Crystal; Space group; Method; Result
KHf10O2N9; P-3m1; r²SCAN; total magnetic moment per atom 0.00 Bohr magnetons per atom
Li-Pd-Bi compound LiPdBi; P63/mmc; r2SCAN+rVV10; mean atomic volume 19.1 Å³/atom